Calculated properties

formula  symmetry  method  result
intermetallic MgMnNi4  No. 216  r2SCAN  maximum local magnetic moment 4.01 μ_B; saturation magnetization 0.93 T; absolute value of the spin polarization at E<sub>F</sub> 55 %; lowest energy among non-FM spin configurations, referenced to FM 32.1 meV per magnetic atom
Cs<sub>2</sub>CrI<sub>4</sub>  Cmce  r2SCAN+rVV10  average volume per atom 43.9 Å^3/atom